* NpPt (Cmcm): PET-OMat-S (machine-learned potential) volume 22.6 A^3/atom
* PtCoBa2N (P4/mmm), pressurized to 6 GPa: HSE06 mean density of states in a window of roughly ±0.4 eV centred on EF 0.094 states/eV per atom, largest local spin magnetic moment μ_spin 1.685 μ_B
* 1T-vanadium ditelluride (P-3m1): rev-vdW-DF2 mean density of states in a window of roughly ±0.2 eV centred on EF 0.741 states/eV per atom, average vF 2.863 10⁵ m/s, spin polarization around the Fermi energy 6.45 %, largest local spin magnetic moment μ_spin 0.787 μ_B, mL (most magnetic element) -0.010 μ_B
* C9H7N3OTe (P-1): rVV10 formation energy from the elements -0.11 eV per atom